Computed values

LiCuSe [P4/nmm] (element: Cu) was studied in r2SCAN, harmonic, where its RMS displacement of Cu along one axis at 298 K (r2SCAN) equals 0.142 angstrom.